First-principles data

Crystal, Case, Method, Remark, Thermodynamic threshold energy at 0 K [eV]
the gas-phase dissociative ionization e⁻ + Ni(CO)(N2) → Ni(N2) + CO⁺ + 2 e⁻, -, B2GP-PLYP-D3(BJ)//ωB97X-D3(BJ), not checked against measurements, 16.65
gas-phase dissociative electron attachment e⁻ + GaMe2(OtBu) → GaMe2 + OtBu⁻, -, ωB97M-V//ωB97X-D3(BJ), not checked against measurements, 2.33
the gas-phase dissociative ionization e⁻ + AlMeCl → AlCl + CH3⁺ + 2 e⁻, -, CCSD(T)//ωB97X-D3(BJ), not checked against measurements, 11.22
the gas-phase dissociative electron attachment e⁻ + MgCpH → MgCp⁻ + H, -, ωB97M-V//ωB97X-D3(BJ), not checked against measurements, 2.10
the gas-phase ion-pair formation e⁻ + NEtMe2 → NMe2⁻ + C2H5⁺ + e⁻, parent molecule: ethyldimethylamine, PBE0-D3(BJ)//ωB97X-D3(BJ), not checked against measurements, 10.87
"OH⁻ formation from gaseous IrCl(OH) by electron-induced ion-pair dissociation, leaving IrCl⁺", -, ωB97M-V//ωB97X-D3(BJ), not checked against measurements, 11.09
gas-phase ion-pair formation e⁻ + TaCl3(NMe2) → TaCl2(NMe2)⁺ + Cl⁻ + e⁻, -, ωB97M-V//ωB97X-D3(BJ), not checked against measurements, 7.53
the gas-phase ion-pair formation e⁻ + GeH2(NH2) → GeH2⁺ (as loosely held pieces) + NH2⁻ + e⁻, -, CCSD(T)//ωB97X-D3(BJ), not checked against measurements, 10.69
the gas-phase dissociative electron attachment e⁻ + (CH2SiH3)2 → CH2SiH3⁻ + CH2SiH3, "parent molecule: 1,4-disilabutane", CCSD(T)//ωB97X-D3(BJ), not checked against measurements, 2.50
gas-phase dissociative electron attachment e⁻ + ZnMe(OiPr) → Zn(OiPr) + CH3⁻, -, PBE0-D3(BJ)//ωB97X-D3(BJ), not checked against measurements, 3.18
gas-phase dissociative electron attachment e⁻ + GaH3(OMe2) → GaH3⁻ + Me2O, -, r²SCAN-D4//ωB97X-D3(BJ), not checked against measurements, 0.23
gas-phase dissociative electron attachment e⁻ + SnMe2(tBu) → SnMe2 + tBu⁻, -, PBE0-D3(BJ)//ωB97X-D3(BJ), not checked against measurements, 1.47
the gas-phase ion-pair formation e⁻ + CF2=CH → CF2C⁺ + H⁻ + e⁻, "parent molecule: 2,2-difluorovinyl radical", CCSD(T)//ωB97X-D3(BJ), not checked against measurements, 14.40
reaction PH2(NCO)(g) + e⁻ → PH2⁻(g) + NCO(g), -, PBE0-D3(BJ)//ωB97X-D3(BJ), not checked against measurements, 2.41
the gas-phase dissociative electron attachment e⁻ + SiCl3(OPh) → SiCl3⁻ + OPh, -, PBE0-D3(BJ)//ωB97X-D3(BJ), not checked against measurements, 1.15
gas-phase ion-pair formation e⁻ + InCp → In⁺ + Cp⁻ + e⁻, -, PBE0-D3(BJ)//ωB97X-D3(BJ), not checked against measurements, 7.22
the gas-phase dissociative electron attachment e⁻ + InMe2(AsH3) → InMe(AsH3) + CH3⁻, -, CCSD(T)//ωB97X-D3(BJ), not checked against measurements, 1.04
the gas-phase dissociative ionization e⁻ + AcOMe → CH3CO⁺ + OCH3 + 2 e⁻, parent molecule: methyl acetate, ωB97M-V//ωB97X-D3(BJ), -, 11.12
gas-phase dissociative electron attachment e⁻ + RuCp(SiH3)(CO)2 → Ru(SiH3)(CO)2⁻ + Cp, -, r²SCAN-D4//ωB97X-D3(BJ), not checked against measurements, 2.27
the gas-phase dissociative electron attachment e⁻ + PHF2 → PF2 + H⁻, -, PBE0-D3(BJ)//ωB97X-D3(BJ), not checked against measurements, 2.41
the gas-phase ion-pair formation e⁻ + MoOBr → MoO⁺ + Br⁻ + e⁻, -, CCSD(T)//ωB97X-D3(BJ), not checked against measurements; some of this molecule's thresholds have a large triples correction; a ground state's spin is unsure, 8.28
the gas-phase dissociative electron attachment e⁻ + AlH2(SiH3) → AlH2⁻ + SiH3, -, PBE0-D3(BJ)//ωB97X-D3(BJ), not checked against measurements, 1.87
gas-phase dissociative electron attachment e⁻ + FeCpH(CO) → FeCp(CO) + H⁻, -, ωB97M-V//ωB97X-D3(BJ), not checked against measurements, 1.53
the gas-phase dissociative electron attachment e⁻ + W(PF3)2 → W(PF3) + PF3⁻, -, PBE0-D3(BJ)//ωB97X-D3(BJ), not checked against measurements; a ground state's spin is unsure, 1.95
SiHFI⁺ formation from gas-phase SiHF2I (e⁻ + SiHF2I → SiHFI⁺ + F + 2e⁻), -, CCSD(T)//ωB97X-D3(BJ), not checked against measurements, 14.40
the gas-phase dissociative electron attachment e⁻ + MoO(NMe2)2 → Mo(NMe2)2⁻ + O, -, B2GP-PLYP-D3(BJ)//ωB97X-D3(BJ), not checked against measurements; spin-contaminated, 6.68
dipolar dissociation (DD) channel e⁻ + LaCl2I → Cl⁻ + [LaClI]⁺ + e⁻ (gas phase), -, r²SCAN-D4//ωB97X-D3(BJ), not checked against measurements, 7.63
gas-phase ion-pair formation e⁻ + SiMe3(acac) → SiMe3⁺ + acac⁻ + e⁻, acac: acetylacetonato, PBE0-D3(BJ)//ωB97X-D3(BJ), not checked against measurements, 7.57
the gas-phase ion-pair formation e⁻ + AuCl(CNMe) → AuCl⁻ + CNMe⁺ + e⁻, CNMe: methyl isocyanide, r²SCAN-D4//ωB97X-D3(BJ), not checked against measurements, 11.93
gas-phase ion-pair formation e⁻ + VCl3(OEt) → VCl2(OEt)⁺ + Cl⁻ + e⁻, -, r²SCAN-D4//ωB97X-D3(BJ), not checked against measurements, 7.93
gas-phase dissociative ionization e⁻ + Ta(NtBu)(NEtMe) → Ta(NEtMe) + NtBu⁺ (rearranged) + 2 e⁻, -, r²SCAN-D4//ωB97X-D3(BJ), not checked against measurements, 11.69
electron-impact cracking of SiH2=NH gas to H⁺ + SiHNH + 2e⁻, parent molecule: silanimine, B2GP-PLYP-D3(BJ)//ωB97X-D3(BJ), not checked against measurements, 16.93